Calculated properties

Q: What does r2SCAN give for the complex formed by a hydrogen interstitial and lanthanum replacing hafnium (H_i–La_Hf) in m-HfO2 (charge -2, C1 symmetry, atom: the defect's H, with 2 Hf, 4 O and 1 La as neighbours)?
A: The single-atom (Einstein) wavenumber (stiffest axis, with all other atoms held) is 1348 cm-1, the single-atom (Einstein) wavenumber (middle axis, with all other atoms held) is 1225 cm-1 and the single-atom (Einstein) wavenumber (softest axis, with all other atoms held) is 923 cm-1.

Q: What does r2SCAN ΔSCF on r2SCAN+rVV10 geometries give for a surface Ga atom (bonded to 5 O, and to O of the adsorbate; 1.6 Å below the adsorbate-free surface's top heavy atom) beside intact adsorbed HCOOH on bare β-Ga2O3(010) (coverage 0.73 per nm²) (remark: its lab check passed, but had no case like this; the surface is metastable, as it has a lower form; its calibration, in a metal, may not carry over; at best metastable, as a reacted form is lower; a bond of the surface opens)?
A: The core-level Ga 2p3/2 binding energy (from the vacuum level of the adsorbate-free surface, calibrated to one measured line) is 1123.17 eV.

Task: estimate the r2SCAN + harmonic transition-state theory result for H_i diffusion in WSi2 in #139 (tunneling neglected, fastest direction, which lies in the (001) plane, at 1 bar H2, assuming a dilute solution and no compound formation) (remark: not checked against measurements).
Answer: log10 of the permeability in atoms/(m s) (100 °C) -5.3, log10 of the permeability in atoms/(m s) (400 °C) 5.7 and log10 of the permeability in atoms/(m s) (800 °C) 10.8

Task: estimate the rev-vdW-DF2 result for the band of the symmetric B-O stretch of OH bonded to B (mixed with the Si-O stretch of O bonded to B and Si; motion of the slab's own bonds; one mode per cell) at the reacting site before the step B-O-H* + Hf(NMe2)4 → B-O-Hf(NMe2)3* + HNMe2 (earlier: BCl3 binds at O-H and loses Cl as HCl, then H2O replaces the grafted group's Cl with OH, releasing HCl (twice)) on (101) surface of α-cristobalite SiO2 with 4.9 Q³ silanols/nm² (cell area 1.6 nm²).
Answer: mean length of the stretching bonds 1.380 Å

Q: What does RPBE + transition-state theory with a kT/h prefactor give for oxygen vacancy near the a-La2O3/a-SiO2 interface (1.2 Å into the amorphous SiO2 from interface 1, total charge 0, reaction: Si-Si + HF → Si-F + H-Si) (remark: one path at one site in one model; may include a change elsewhere in the stack; the products have a lower arrangement; not checked against measurements)?
A: The log10 of the zero-point-corrected reverse rate per second (at 125 °C) is -12.7 and the log10 of the zero-point-corrected reverse rate per second (at 400 °C) is -2.0.

Task: estimate the HSE06 result for Pd on Ge's site in rutile GeO2 in P42/mnm (charge -1, spin 1/2, about C2h symmetry, nucleus: O with 2 Ge at 1.80 Å and 1 Pd at 2.08 Å, 2.08 Å from the atom with the most spin, mean of 2 alike).
Answer: net p spin on the atom (in its PAW sphere) 0.080 electrons

Task: estimate the r2SCAN-D4/SMD//B3LYP-D4 result for the Sc-N bond cleavage of Sc(OH)F(H2O)-NHSc(OH)2(H2O) by aqueous H2O2 on a path conserving the O-O bond of H2O2, with Sc(OH)F(H2O)-NHSc(OH)2(H2O) a cluster model of ScN (3 added explicit waters, c(etchant) = 1 mol/L, via initial addition of the new group to the metal) (remark: this method missed its lab check; the metal has fewer neighbors than in many solids, so may react far more easily than its film; the metal may hold too few waters; ωB97M-V's barriers on metals are below measured ones; forms with a further bridge, which can be much lower, were left out).
Answer: Gibbs energy barrier at 25 °C (largest rise from the reactants or any minimum reached first, even off the path) 45.2 kJ/mol and log10 of the Eyring rate per bond in s⁻¹ (25 °C, 1 mol/L of etchant) 4.9

Q: What does r2SCAN give for interstitial H in NiSi2 in Fm-3m (another low site, H next to 1 Ni, 1.57 Å from the nearest ideal Ni site) (remark: rough, from a coarse k-mesh)?
A: The relaxation volume is 6.1 Å³.

Q: What does r2SCAN+rVV10 give for one He atom in a-SiOₓ (x = 1.5, Si44O66 model) (at one cell's bottleneck, in a ring of 8 Si and 7 O atoms, centred 1.93 Å from the nearest atom of the undisturbed glass, closest contact He to O 2.25 Å) (remark: the glass is a bond-switching model)?
A: The length of the hop over the barrier is 3.1 Å, the largest net move of an atom of the glass in the hop over the barrier is 0.2 Å, the barrier of that single hop from its shallower side (at coarser settings) is 0.33 eV and the barrier of that single hop from its deeper side (at coarser settings) is 0.34 eV.

Q: What does r2SCAN+rVV10//rev-vdW-DF2 give for the elementary step BH3* + F* ⟶ BH2* + HF* on F-precovered Ru(0001) at 11.8 F per nm² (surface cell area 1.02 nm²) (remark: not checked against measurements; an adsorbed state may be short-lived)?
A: The reaction energy (each species adsorbed separately) is -0.89 eV.

Task: estimate the r2SCAN result for In_Al defect near the interface between amorphous Al2O3 and the amorphous In3GaZn2O8 beneath it (5.3 Å into the amorphous Al2O3 from interface 1, at a site bonded to 5 O, Fermi level at the VBM of amorphous In3GaZn2O8, against tetragonal In and fcc Al) (remark: one site in one model; not checked against measurements).
Answer: formation energy (charge 0) 4.57 eV

Task: estimate the RPBE//rev-vdW-DF2 result for the reaction Al(N(CH3)2)2(dmap)* → Al(N(CH3)2)(dmap)* + N(CH3)2* on Al-terminated NiAl(100) (dmap: 1-dimethylamino-2-propoxide).
Answer: activation barrier from the adsorbed reactant 0.69 eV and energy of the transition state relative to the gas-phase reactant -0.51 eV

Task: estimate the PBEsol result for amorphous-phase Ti36Al24O40 (quenched from the melt) (remark: its elements have begun to separate, so it may depend on the cell's size; not fully relaxed; a learned potential made the glass).
Answer: typical distance from Al to the nearest Al 2.65 Å, typical distance from Al to the nearest Ti 2.71 Å, typical distance from Al to the nearest O 2.57 Å, typical distance from Ti to the nearest Ti 2.78 Å, typical distance from Ti to the nearest O 1.97 Å and typical distance from O to the nearest O 2.54 Å

Task: estimate the HSE06 result for a cobalt interstitial (Co_i) in CuAu-ordered Ga0.5Al0.5As in #115 (alloy with ordered site occupancies) (remark: a lower state may be missing; a further charge may be stable; this method missed its lab check).
Answer: highest stable charge 1 e and lowest stable charge 0.00 e

Task: estimate the r2SCAN result for an In atom (bonded to 4 O; to 5 O without the defect; 2.80 Å from the defect) at an O vacancy (charge 0; the missing O was bonded to 3 In and 1 Ga; nearest metals In at 1.7 Å, In at 2.3 Å, Ga at 2.5 Å, Ga at 2.8 Å and In at 2.8 Å) in amorphous mixed oxide of indium, gallium and zinc in the atomic proportions 2:3:1 (remark: not checked against measurements; a learned potential made the glass; with the core hole its sign may differ).
Answer: initial-state In 1s binding-energy shift (relative to its element's mean in the defect-free film) 0.07 eV and initial-state In 1s binding-energy shift (relative to the same atom without the defect) 0.36 eV

Task: estimate the PBEsol on rescaled r2SCAN geometries result for a free-standing (111) nanofilm (thickness 0.71 nm) of Au in #225 (thickness: 3 atomic layers, adsorbate: Cl (ordered, top side only), coverage: 6.8 atoms/nm²).
Answer: density of states at the Fermi level (per atom of the conductor) 0.463 states/(eV atom)

Task: estimate the ωB97M-V/SMD//B3LYP-D4 result for the aqueous cleavage of the Zn-O bond of Zn(OH)(H2O)2-OZn(OH)(H2O)2 (a cluster model of an oxide of In, Ga, Zn or Sn, such as IGZO or ITO) by water (helped by NH3) (3 more waters included explicitly, 1 mol dm⁻³ etchant, proceeds by hydrolysis) (remark: this method missed its lab check; the change with temperature is unreliable; the metal has fewer neighbors than in many solids, so may react far more easily than its film; the metal may hold too few waters; ωB97M-V's barriers on metals are below measured ones; forms with a further bridge, which can be much lower, were left out).
Answer: Gibbs energy barrier at 80 °C (largest rise from the reactants or any minimum reached first, even off the path) 57.5 kJ/mol and log10 of the Eyring rate per bond in s⁻¹ (80 °C, 1 mol/L of etchant) 4.4

Task: estimate the HSE06 ΔSCF on r2SCAN geometries result for a Ga atom (neighbours O at 1.81, 1.83, 1.86 and 1.88 Å; nearest metal Zn at 3.01 Å) in amorphous In-Ga-Zn oxide (In:Ga:Zn = 3:1:1) (defect-free, quenched sample 8) (remark: not checked against measurements; a learned potential made the glass).
Answer: core-level Ga 2p binding-energy shift (relative to its element's mean in the defect-free film) -0.36 eV

Q: What does HSE06 on r2SCAN geometries give for an O atom (bonded to 2 In and 2 Ga; 2.44 Å from the defect) at an O vacancy holding one H (charge +1; as H on metal; the missing O was bonded to 3 In and 1 Ga; nearest metals Ga at 2.0 Å, In at 2.1 Å, In at 2.2 Å, In at 2.4 Å and In at 3.6 Å) in amorphous In-Ga oxide (In:Ga = 3:1) (remark: such values missed their lab check; a learned potential made the glass; the sign means little, as η is near 1)?
A: The quadrupole coupling C_Q of ¹⁷O is 3.43 MHz.

Q: What does r2SCAN give for an In atom (neighbours O at 2.05, 2.18, 2.18, 2.18 and 2.41 Å; nearest metal Zn at 3.18 Å; 6.72 Å from the defect) at an O vacancy holding one H (charge 0; as H on metal; the missing O was bonded to 3 In; nearest metals In at 2.1 Å, In at 2.1 Å, In at 2.2 Å, In at 3.1 Å and Zn at 3.5 Å) in amorphous InZnO_x (In/Zn = 5/1) (remark: a learned potential made the glass; the structure isn't a minimum in HSE06; it may ionize in a larger cell; this form is never the stable one in HSE06)?
A: The net s spin on the atom (in its PAW sphere) is 0.005 electrons, the net p spin on the atom (in its PAW sphere) is 0.002 electrons and the net d spin on the atom (in its PAW sphere) is 0.001 electrons.

Task: estimate the r2SCAN result for interstitial H near the interface of Hf0.5Zr0.5O2/SiO2 on Si(001) (0.6 Å into the amorphous SiO2 from interface 2, the first interface of SiO2 with Hf0.5Zr0.5O2, bonded to 1 O at charge +1, bonded to 1 Hf at charge -1, Fermi level at the VBM of Si, against H2 molecules) (remark: one site in one model; the H stays a proton, with its electrons on the stack's own atoms; not checked against measurements).
Answer: formation energy (charge 0) 1.06 eV

Task: estimate the r2SCAN result for Cr at the Σ11 (113)[1-10] symmetric tilt grain boundary in fcc Ir (substituting for Ir 2.3 Å from the boundary plane, one solute atom per 0.86 nm²) (remark: this method missed its lab check).
Answer: segregation energy from a substitutional site in bulk Ir (negative if bound) 0.03 eV

Task: estimate the r2SCAN+rVV10 result for the reaction Si-O + HBr → Si-Br + H-O of one molecule with one Si-O bond in Hf2Si2O5N2 in the amorphous state (at one 1.68 Å bond picked as typical, with the attacked Si bonded to 2 O and 2 N, and the leaving O to 1 Si and 2 Hf at angles of 92° and 127° to the bond, in the product) (remark: a learned potential made the glass; other bonds change too; the molecule falls apart with no barrier; the attacked bond doesn't fully break).
Answer: distance from the attacked Si to the leaving O 1.82 Å, distance from the attacked Si to the molecule's Br 2.63 Å, distance from the molecule's Br to the transferred H 2.59 Å and distance from the leaving O to the transferred H 0.98 Å

Q: What does rev-vdW-DF2 give for the band of the symmetric Sn-H stretch of SnH3 bonded to Ge (one mode per cell) at the reacting site after the step SnH4(g) → SnH3* + H* (at neighbouring atoms of two dimers in one row (bare Ge and bare Ge)) on adsorbate-free Si(001)-(2x1) (cell area 2.4 nm²) (remark: the product may have lower forms)?
A: The harmonic wavenumber is 1822 cm-1.